Computed values

Calculations on SiGe5N8 in I-4, No. 82 (-2% isotropic strain within the (001) plane) with PET-OMAD-S (machine-learned potential) yield a strain energy of 6.795 meV/atom and an average in-plane stress (tensile positive) of -4.823 GPa.